Simulation summary

- monoclinic ZrO2 (space group P21/c), Cl on O's site next to Ta on Zr's site, charge +1, spin 1/2, on the O site with 3 Zr at a mean 2.09 Å, about C1 symmetry, nucleus: Zr with 7 O at 2.05 to 2.26 Å, 3.49 Å from the atom with the most spin: DD-PBE0 on HSE06 geometries (remark: hardly checked against measurements for such a metal; the isotropic part is numerically unsure by about 3 MHz; the isotropic part lacks core polarization) ⁹¹Zr isotropic hyperfine coupling constant -8.03 MHz